First-principles data

## Li2SnF6 (P321), -1% biaxial strain in the (10-10) plane
DFT-PBEsol results
remark: doubtful: the cell isn't fully relaxed
average electron effective mass: 0.78 mₑ

## YBr3 (P63/m), on the lattice of CeBr3
PBEsol+SOC results
average electron effective mass: 1.34 mₑ

## Y2Se3 (Ia-3)
DFT-PBEsol results
average electron effective mass: 0.53 mₑ

## GaB4N3P2 (R3m)
DFT-r2SCAN results
average electron effective mass: 0.45 mₑ

## Li2SrCaMg2Si2N6 (C2)
DFT-r2SCAN results
average electron effective mass: 0.99 mₑ

## CaInCl3 (R3m)
DFT-PBEsol results
average electron effective mass: 0.62 mₑ

## In4Hf2PbO12 (P1)
DFT-r2SCAN results
average electron effective mass: 0.32 mₑ

## WTeO6 (P-3)
HLE17 results
average electron effective mass: 0.60 mₑ